First-principles data

the reaction Mo(acac)3(g) + 9 H2O2(g) → Mo(s) + 9 CO2(g) + 6 CO(g) + 39/2 H2(g) (acac: acetylacetonate) was studied in rev-vdW-DF2 (remark: this method missed its lab check, putting depositions too far uphill), where its ZPE-uncorrected reaction energy (electronic energies only) equals -12.15 eV, its Gibbs reaction energy at 200 °C, all gases at 1 bar each equals -31.30 eV, its Gibbs reaction energy at 300 °C, all gases at 1 bar each equals -34.42 eV and its Gibbs reaction energy at 400 °C, all gases at 1 bar each equals -37.55 eV.

Within rev-vdW-DF2, the reaction Ru(dmpd)2(g) + 7 HCHO(g) → Ru(s) + 7 C2H2(g) + 7 CO(g) + 11 H2(g) (dmpd: 2,4-dimethylpentadienyl) (remark: this method missed its lab check, putting depositions too far uphill) is found to have a ZPE-uncorrected reaction energy (electronic energies only) of 20.39 eV, a Gibbs reaction energy at 200 °C, all gases at 1 bar each of 6.20 eV, a Gibbs reaction energy at 300 °C, all gases at 1 bar each of 3.79 eV and a Gibbs reaction energy at 400 °C, all gases at 1 bar each of 1.36 eV.